Q: What does PBEsol give for Ti randomly substituted for Al in aluminum (Fm-3m) (2.9 defects per 100 lattice sites)?
A: The smallest nearest-neighbour separation between titanium atoms is 2.80 Å, the minimum interatomic distance r_min for Ti-Al pairs is 2.76 Å and the smallest nearest-neighbour separation between aluminum atoms is 2.72 Å.